Simulation summary

Q: What does r2SCAN on r2SCAN+rVV10 geometries give for a surface W atom (bonded to 10 W, and to C and Co of the adsorbate; level with the adsorbate-free surface's top heavy atom) beside the adsorbed product of the step Co(C5H5)(CO)* → Co(C5H5)* + CO* (earlier: CoCp(CO)2 dissociates at its bond to CO) on W(110) (clean surface) (coverage 0.88 × 10¹⁴ cm⁻²) (remark: the product may have lower forms)?
A: The Q_Bader of W (ground state) is 0.26 e and the net Bader charge of the core-ionized tungsten atom, core-hole charge included is -0.32 e.

Q: What does r2SCAN give for Ba on Hf's site next to W on Hf's site in monoclinic HfO2 (space group P21/c) (charge 0, atom: W with 7 O at 1.84 to 2.32 Å, part of the defect)?
A: The QTAIM atomic charge of W in the ground state is 3.02 e.